Pb₄O₂SBr₂ (space group C2/m), ultrathin sheet, 1 layer by HLE16 -> E_vac − E_CBM 4.0 eV
(001) strontium monofluorophosphate surface (space group P2₁/c), 6.9 Å film by PBEsol -> E_vac − E_CBM 1.9 eV
Ga₂TeS, Va_{S}× in a sheet, 48-atom cell by PBEsol (remark: doubtful) -> E_vac − E_CBM 4.1 eV
(110) SrCaHgP₂ surface (space group Cmc2₁), 12.3 Å film by vdW-DF3-opt1 -> E_vac − E_CBM 2.6 eV
(11-20) YCuS₂ surface (space group P3m1), 7.7 Å film by HSE06 -> E_vac − E_CBM 2.5 eV
(010) Bi₂S₂Se surface (space group Immm), 11.1 Å film by LAK -> E_vac − E_CBM 3.8 eV
Sb6S4Se2Te3, sheet by r²SCAN (remark: doubtful) -> E_vac − E_CBM 4.3 eV
(010) AgBi₂Se₃Cl surface (space group P2₁/m), 8.2 Å film by HSE06 -> E_vac − E_CBM 4.1 eV
MgCdSSe (space group Pmc21), (010) surface, 7.2 Å film by HSE06 -> E_vac − E_CBM 3.8 eV
(100) Mg₂CuInS₄ surface (space group I-42m), 14.0 Å film by HSEsol -> E_vac − E_CBM 3.6 eV
Ag₂CdP₂S₆ (space group C2/c), ultrathin sheet, 2 layers by HSE06+D3 -> E_vac − E_CBM 3.7 eV
AgNCO (space group P2₁/m), ultrathin sheet, 2 layers by HISS -> E_vac − E_CBM 4.0 eV
(010) Mg₂CdHgSe₄ surface (space group Cm), 4.3 Å film by HISS+SOC -> E_vac − E_CBM 3.4 eV
(110) ZrPbO₄ surface (space group I4₁/a), 5.5 Å film by r²SCAN -> E_vac − E_CBM 5.3 eV
(11-20) In₂Al₃P₅ surface (space group R3m), 6.0 Å film by HSE06 -> E_vac − E_CBM 4.8 eV
ScGeBiTe4, sheet by SCAN+rVV10 (remark: doubtful) -> E_vac − E_CBM 5.1 eV